DFT results

Task: estimate the detailed balance with unit sticking on r2SCAN+rVV10//rev-vdW-DF2 result for Ni(iPr-dad)2 adsorbed on Al-terminated NiAl(100) (iPr-dad: 1,4-diisopropyl-1,4-diazabutadiene) (remark: the same calculation in rev-vdW-DF2 missed its lab check on binding energies).
Answer: desorption rate constant at 200 °C, log10(k/s⁻¹) -17.4, desorption rate constant at 300 °C, log10(k/s⁻¹) -10.8 and desorption rate constant at 400 °C, log10(k/s⁻¹) -6.2